* PdIrLa4Te2 (No. 10): r2SCAN lattice constant a 7.466 Å, lattice constant b 4.316 Å, lattice constant c 8.071 Å
* NpP (No. 221): LDA+SOC density of states within about 0.4 eV of the Fermi level 2.370 states/eV per atom, largest spin moment on one atom 3.049 μB, largest orbital moment on one atom, in size 2.337 μB [experiment: NpP (NaCl type, Fm-3m): ordered moment 2.3 μB (for Np, larger of two moments in 3+3- structure)]
* CrSeI (No. 11), ultrathin sheet, 1 layer: LDA largest spin moment on one atom 3.401 μB
* Al4Np (No. 15), zinc-on-aluminum substitution (Zn_Al) (12-fold site), 1 in 24: MACE-MPA-0 (machine-learned potential) (remark: not the ground state) substitution energy 0.33 eV
* Ag3PSe4 (Pmn21), Al substituting for Ag (site 2 of 2), 1 in 12: r²SCAN+rVV10 substitution energy -0.56 eV
* Os2B3 (P63/mmc), (10-10) surface, 10.1 Å film: r²SCAN+SOC calculated band gap 0.00 eV
* Fe2BaH6 (No. 191), (10-11) surface, 6.2 Å film: PBEsol surface energy 0.75 J/m2
* ScY4S4 (No. 87): PET-MAD-S 1.6 (machine-learned potential) bulk modulus 77 GPa
* ZnSi2O5 (No. 63), (001) surface, 9.7 Å film: LDA calculated smallest direct gap 2.991 eV
* TaW2MoSe8 (Cm), Te substituting for Se (site 8 of 8), 6.25% Te: optB88-vdW (remark: doubtful: the cells may differ in a second way, such as a distortion that only some of them made, so their differences needn't come from the stated change) density of states within about 0.4 eV of the Fermi level 0.246 states/eV per atom
* RuSc2GeSi (No. 12), (010) surface, 8.1 Å film: r2SCAN calculated band gap 0.00 eV
* BaSc2S3 (P-3m1), In substituting for Sc, 1 in 8: HSE06 density of states within about 0.4 eV of the Fermi level 0.343 states/eV per atom
* CuIrB (No. 43): r²SCAN+SOC density of states within about 0.4 eV of the Fermi level 0.220 states/eV per atom
* SnGa2ZnSr (No. 44), (100) surface, 4.5 Å film: rMS-RPBEl (remark: doubtful: it includes the strain energy of another functional's geometry) surface energy 0.59 J/m2
* Ti2HfO6 (No. 1), neutral lithium interstitial (Li_i), 36-atom cell: PBEsol net spin moment of the cell 1 μB, largest spin moment on one atom 0.241 μB
* AlGa7Te3Se5 (No. 156), bromine-on-selenium substitution (Br_Se) (site 2 of 5), 1 in 15: vdW-DF2 calculated gap between filled and empty levels 0.000 eV
* HfTi4Ge3 (No. 140): r2SCAN formation energy -0.66 eV/atom
* Hf2Au2In (P42/mnm): r2SCAN lattice constant a 7.546 Å, lattice constant c 6.983 Å
* MoZrHfN3 (No. 186), neutral nitrogen-site vacancy (V_N) (next to 3 Hf and 3 Zr), 48-atom cell, from the pure elements: r2SCAN (remark: doubtful) formation energy 3.85 eV
* TiCoSn (Pnma), (010) surface, 8.1 Å film: r2SCAN mean distance to the nearest neighbour 2.391 Å, distance between the film's outermost nuclei 6.445 Å, shortest distance between two atoms 2.272 Å
* thortveitite-type In2Si2O7, hafnium-on-indium substitution (Hf_In), 1 in 6: MACE-MPA-0 (machine-learned potential) substitution energy -5.50 eV
* GeSi9C2 (No. 25): r2SCAN density of states within about 0.4 eV of the Fermi level 0.043 states/eV per atom
* Cd2Zn4Ba5 (No. 38): HSEsol+SOC density of states within about 0.4 eV of the Fermi level 0.723 states/eV per atom
* In3TiMg2S8 (No. 166), neutral titanium-on-magnesium antisite (Ti_Mg), 28-atom cell, from the pure elements: PBEsol formation energy 0.81 eV